Computed values

We ran HSE06 on Y on Al's site next to Zn on Al's site in wurtzite AlN [P63mc] (charge +1, spin 1, about C1 symmetry) and found that its net spin on all the Al atoms is 0.00 electrons, its net spin on all the N atoms is 1.89 electrons, its net spin on all the Y atoms is 0.04 electrons and its net spin on all the Zn atoms is 0.07 electrons.